Simulation summary

## Nb2 O12 Ti3 Zn1 [Cmmm]
DFT (r2SCAN) results
ρ: 4.97 g cm⁻³
ΔE vs. competing phases: 39 meV/atom
cohesion energy: 6.42 eV/atom

## F6 Lu1 Na3 [R3]
r2SCAN+rVV10 results
ρ: 4.29 g cm⁻³
ΔE vs. competing phases: 54 meV/atom
cohesion energy: 4.87 eV/atom

## Li2 O3 Pb1 [C2/m]
DFT (r2SCAN) results
ρ: 6.86 g cm⁻³
ΔE vs. competing phases: 8 meV/atom
cohesion energy: 3.97 eV/atom

## Ga1 Ge2 Pt1 Sr2 [P3m1]
r2SCAN+rVV10 results
ρ: 6.66 g cm⁻³
cohesion energy: 4.32 eV/atom
total density of states (TDOS) at EF: 0.222 per eV per atom

## beta-TaON [P21/c]
r2SCAN+D4 results
ρ: 11.01 g cm⁻³

## Ge1 Zr1 [Cmcm]
DFT (r2SCAN) results
ρ: 7.25 g cm⁻³
ΔE vs. competing phases: 13 meV/atom
cohesion energy: 5.64 eV/atom
total density of states (TDOS) at EF: 0.30 per eV per atom

## ordered LiIn0.5Ga0.5 [F-43m]
DFT (r2SCAN) results
ρ: 4.76 g cm⁻³
ΔE vs. competing phases: 25 meV/atom
cohesion energy: 2.44 eV/atom
total density of states (TDOS) at EF: 0.11 per eV per atom

## Cu2 Si2 Th1 [I4/mmm]
DFT (r2SCAN) results
ρ: 8.35 g cm⁻³
cohesion energy: 5.21 eV/atom
total density of states (TDOS) at EF: 0.266 per eV per atom